Simulation summary

We ran PET-OMat-S (machine-learned potential) on In₄GaP₂Sb₃ (R3m) (+0.8% biaxial strain in the (0001) plane) and found that its strain energy per atom is 1.085 meV/atom and its average in-plane stress (σ_xx + σ_yy)/2 (tensile > 0) is 0.689 GPa.